Simulation summary

| Formula | Space group | Method | Onset of direct absorption at 1 per μm [eV] | Computed onset above band gap [eV] | Onset of direct absorption at 10 per μm [eV] | Direct absorption at 589 nm [per μm] | Efficiency of an ideal solar cell 0.5 μm thick by direct absorption [%] |
|---|---|---|---|---|---|---|---|
| Ag3ZrF7 | Cm | r2SCAN shifted to the HSE06 gap | 3.92 | 0.36 | 4.72 | 0.00 | 0.3 |
| LiCdScBr6 | P-31c | r2SCAN+rVV10 shifted to the HSE06 gap | 4.23 | 0.11 | 4.34 | 0.00 | 0.0 |
| ZnMn2O8 | P-3 | r2SCAN+rVV10 shifted to the HSE06 gap | 2.89 | 0.08 | 2.94 | 0.00 | 5.8 |
| C19H17NO2 | P-1 | r2SCAN+rVV10 shifted to the HSE06 gap | 4.65 | 0.04 | 5.63 | 0.00 | 0.0 |